Simulation summary

vdW-DF-C09 run on InSi2VO8 (I-4m2) finished: mh* (harmonic average over directions) = 2.070 mₑ